Al4P3As (space group Amm2); HSE06; calculated electronic band gap: 2.04 eV
PtCu intermetallic (space group P3m1, No. 156), biaxial ε_∥ = +1.5%, (0001) plane; r2SCAN; mean density of states in a window of roughly ±0.2 eV centred on E_F: 0.540 states/eV per atom; ΔE vs. the undeformed cell: 6.952 meV/atom; average of the two in-plane principal stresses (tension taken as positive): 5.406 GPa
ordered W₀.₅Mo₀.₅O₃ (space group Amm2, No. 38), at p = 3 GPa; vdW-DF2; V/N: 14.6 A^3/atom
Rh5PtB6 (space group R32), +1% biaxial strain in the (0001) plane; MACE-MPA-0 (machine-learned potential); V/N: 10.3 A^3/atom
Mo₃TiSe₄Te₄, 2D sheet; PBEsol+SOC; mean density of states in a window of roughly ±0.2 eV centred on E_F: 0.383 states/eV per atom
MoTe2, sheet, +1.6% uniaxial strain in its plane, at right angles to a shortest lattice vector, other dimensions held; PBEsol; ⟨d_NN⟩: 2.708 angstrom; thickness between the outermost atoms: 3.590 angstrom; d_min(Mo–first shell): 2.708 angstrom; longest Mo bond length in the first coordination shell: 2.717 angstrom
Ga2AlP2Sb (space group P3m1); SevenNet-0 (machine-learned potential); V/N: 23.2 A^3/atom
InGa2N3 (space group P3m1); mBJ; electron effective mass m*: 0.18 m₀
GaAlN2 (space group P3m1); r2SCANh+SOC; calculated electronic band gap: 3.89 eV
lithium yttrium gold phosphide LiYAuP₂ (space group Pmmm, No. 47); LAK; mean density of states in a window of roughly ±0.2 eV centred on E_F: 0.361 states/eV per atom
YLuAl2O6 (space group P-3m1); PBE; V/N: 11.7 A^3/atom
rutile-type ruthenia, under uniaxial strain of -1% in the [001] direction; PW91; mean density of states in a window of roughly ±0.2 eV centred on E_F: 0.608 states/eV per atom; ΔE vs. the undeformed cell: 1.318 meV/atom; uniaxial tensile stress (negative in compression): -3.910 GPa